Calculated properties

With DFT (PBE), we obtain for cubic Mg3SbAsP4 [P-43m] a density of states within about 0.4 eV of the Fermi level of 0.233 states/eV per atom. Calculations on orthorhombic MnAlO2Cl2 [Pmm2] with DFT (LDA) yield a density of states within about 0.4 eV of the Fermi level of 0.242 states/eV per atom, a spin polarisation near the Fermi level of 99.76 % and a largest spin moment on one atom of 3.905 μB.